Calculated properties

When O on N's site next to a vacancy of Al in wurtzite AlN in P63mc (charge 0, Cs symmetry) is calculated with DFT (r2SCAN) (remark: the ground state's spin is unsure), the mean O–Al distance (defect O to 3 Al neighbours) is 1.823 Å and the total spin moment m_spin is 2 μB.